With r²SCAN, we obtain for the (11-20) surface of CdSn2As2 (#166) (6.1 Å film) a surface energy of 0.58 J/m².
With N12, we obtain for the (010) surface of InCdBr3 (Pnma) (8.1 Å film) (remark: doubtful: it includes the strain energy of another functional's geometry) a surface energy of -0.01 J/m².
Calculations on the (010) surface of Ga2SSeTe (#9) (13.7 Å film) with MACE-MPA-0+D3(BJ) (machine-learned potential) yield a surface energy of 0.68 J/m².
With PET-OMAD-S (machine-learned potential), we obtain for the (001) surface of coldwellite (Pd3Ag2S) (5.4 Å film) a surface energy of 1.10 J/m².
With GGA-PBEsol, we obtain for the (11-20) surface of Nb3WC4 (#166) (4.7 Å film) a surface energy of 3.27 J/m².
Calculations on the (001) surface of TiNiAl2 (#63) (12.5 Å film) with GGA-PBEsol yield a surface energy of 2.35 J/m².
Calculations on the (001) surface of IrPTe (P21/c) (12.1 Å film) with vdW-DF-C09 (remark: doubtful: it includes the strain energy of another functional's geometry) yield a surface energy of 1.40 J/m².
Calculations on the (10-10) surface of Sc2Zr3N4 (#164) (11.1 Å film) with DFT-LDA (remark: doubtful: it includes the strain energy of another functional's geometry) yield a surface energy of 2.86 J/m².
With TM, we obtain for the (001) surface of Tl2CO3 (#12) (19.2 Å film) (remark: doubtful: it includes the strain energy of another functional's geometry) a surface energy of 0.16 J/m².
Calculations on the (001) surface of Rh2WO6 (#136) (9.0 Å film) with BLYP (remark: doubtful: it includes the strain energy of another functional's geometry) yield a surface energy of 1.16 J/m².
Calculations on the (010) surface of YSeO3F (#11) (14.0 Å film) with GGA-PBEsol yield a surface energy of 0.43 J/m².
With r²SCAN, we obtain for the (10-10) surface of Ca6PdBi2 (#189) (7.2 Å film) a surface energy of 0.57 J/m².
Calculations on the (11-20) surface of SrNiCuSi (#187) (4.0 Å film) with PET-OMat-S (machine-learned potential) yield a surface energy of 1.00 J/m².
Calculations on the (11-20) surface of ZnHfN2 (#166) (9.9 Å film) with HSE yield a surface energy of 1.25 J/m².
Calculations on the (11-20) surface of SrLaAg2Ge2 (#164) (6.8 Å film) with r2SCAN+SOC (remark: doubtful: it includes the strain energy of another functional's geometry) yield a surface energy of 1.09 J/m².
Calculations on the (11-20) surface of InAl3N2P2 (P3m1) (7.0 Å film) with HSEsol (remark: doubtful: it includes the strain energy of another functional's geometry) yield a surface energy of 0.19 J/m².
Calculations on the (001) surface of Fe4Pt3Pd2 (#12) (7.7 Å film) with r²SCAN yield a surface energy of 2.03 J/m².
Calculations on the (110) surface of ErCu2In (#225) (4.6 Å film) with MACE-MPA-0 (machine-learned potential) yield a surface energy of 1.06 J/m².
With HSEsol, we obtain for the (10-10) surface of Sc3NiAu2 (P-3m1) (12.1 Å film) (remark: doubtful: it includes the strain energy of another functional's geometry) a surface energy of 1.49 J/m².
Calculations on the (010) surface of Y2Hf2N3 (#12) (5.0 Å film) with PET-OMAD-S (machine-learned potential) yield a surface energy of 1.89 J/m².
Calculations on the (100) surface of CaScPt2Al (#119) (8.3 Å film) with GGA-PBEsol yield a surface energy of 1.23 J/m².
Calculations on the (11-20) surface of Y2AuCuSi2 (#187) (8.3 Å film) with SOGGA (remark: doubtful: it includes the strain energy of another functional's geometry) yield a surface energy of 1.67 J/m².
With BEEF-vdW, we obtain for the (100) surface of HfPtPd2 (I4/mmm) (5.9 Å film) (remark: doubtful: it includes the strain energy of another functional's geometry) a surface energy of 1.93 J/m².
With r²SCAN, we obtain for the (110) surface of L10 VPt (5.7 Å film) a surface energy of 2.80 J/m².
Calculations on the (010) surface of TaPd2 (#71) (7.7 Å film) with GGA-PBEsol yield a surface energy of 2.76 J/m².
Calculations on the (100) surface of NiAl2 (#12) (6.4 Å film) with r²SCAN yield a surface energy of 1.15 J/m².
Calculations on the (11-20) surface of YInSn (P3m1) (6.9 Å film) with MACE-MPA-0 (machine-learned potential) yield a surface energy of 0.59 J/m².
Calculations on the (11-20) surface of IrRh2Ni2Al5 (#160) (4.2 Å film) with r²SCAN yield a surface energy of 1.98 J/m².
With r2SCAN+SOC, we obtain for the (100) surface of MoB-type WB (4.7 Å film) (remark: doubtful: it includes the strain energy of another functional's geometry) a surface energy of 3.71 J/m².
Calculations on the (100) surface of ordered Hf0.5Ti0.5S2 (#4) (17.4 Å film) with GGA-PBEsol yield a surface energy of 0.57 J/m².
Calculations on the (110) surface of Ca3Zn2Ge4 (#12) (11.7 Å film) with GGA-PBEsol yield a surface energy of 0.83 J/m².
Calculations on the (001) surface of beta-SrHN (11.1 Å film) with HSEsol (remark: doubtful: it includes the strain energy of another functional's geometry) yield a surface energy of 0.43 J/m².